When Sr$_{2}$Pd$_{3}$Al$_{4}$Ge (space group P$\bar{4}$m2) is calculated with r²SCAN, the plasma frequency ω$_{p}$ is 4.32 eV, the square root of the mean-square Fermi velocity is 5.25 ×10⁵ m/s, the ρλ is 15.1 ×10⁻¹⁶ Ω m², the lowest Drude plasma frequency is 1.83 eV, the maximum Drude plasma frequency is 5.13 eV and the resistivity scaling figure of merit ρλ for the best axis is 10.8 ×10⁻¹⁶ Ω m².